LuAgHgF₆ (lutetium silver mercury fluoride) (P6̄, #174) | DFT-HSE06 | formation energy -2.62 eV/atom
SrBi2S4 (Pnma) | DD-r2SCANH with spin-orbit coupling | calculated band gap 1.52 eV
LaMg3As3 (R-3) | DFT-HSE06 | calculated least direct gap 2.13 eV
intermetallic Y₃Cu₂BeAl₃ (P6̄2m, #189) | DFT-r2SCAN | density 4.76 g/cm³ | energy above competing phases 23 meV/atom | cohesive energy 4.29 eV/atom | states at Fermi level 0.34 per eV per atom
TlH₂PO₄ (P2₁, #4) | r2SCAN+rVV10 | calculated band gap 4.95 eV
Li5Cr2RuO8 (C2) | DFT-r2SCAN | net magnetic moment 0.00 μB/atom
BaB₂O₃F₂ (P31m, #157) | DFT-PBE | density 4.50 g/cm³ | cohesive energy 6.19 eV/atom
CoB₉N₉ (R3m, #160) | DFT-r2SCAN | volume 6.3 Å³/atom